Simulation summary

vacuum-separated ZrO₂ (100) slab containing 6 cation planes and constructed from the non-centrosymmetric orthorhombic structure (space group Pca2_1), polar axis c, 1×2 cell, bare, doped with 1 Ce for Zr per 51 Å² cell, dopants in the outermost cation layer / one-shot HSE06 on r2SCAN+rVV10 orbitals and geometries (remark: the same calculation in r2SCAN+rVV10 missed its lab check; the doped film is only metastable with the dopants in the middle) / Ce segregation energy relative to the film center, negative when favorable -0.783 eV per Ce